DFT results

BaO6PbRu2 (P3m1) | DFT (r2SCAN) (remark: doubtful: the cell and its end members may not have kept one structure) | ΔE_mix vs. P63mc BaRuO3 and P63mc PbRuO3: 8.306 meV atom⁻¹